Calculated properties

GGA-PBEsol run on InAlPSb (Pmm2) finished: computed E_g (direct) = 0.260 eV